| Formula | Case | Functional | Remark | Result |
|---|---|---|---|---|
| gaseous Sc(NCO)3 | name: tris(isocyanato)scandium | binary-encounter-Bethe (BEB) theory on G0W0 levels//ωB97X-D3(BJ) | not checked against measurements | total electron ionization (EI) cross-section maximum 17.1 Å²; electron energy at the peak of the ionisation cross section 90 eV |
| pristine (101) facet of anatase TiO2 | N atom (bonded to 2 C and Si, and to Ti of the surface) of intact adsorbed SiMe3(NMe2), coverage 0.86 × 10¹⁴ cm⁻² | r2SCAN ΔSCF on r2SCAN+rVV10 geometries | its lab check passed, but had no case like this | binding energy Eb of the nitrogen 1s level with respect to the vacuum level of the surface without adsorbates (calibrated to one measured line) 404.28 eV |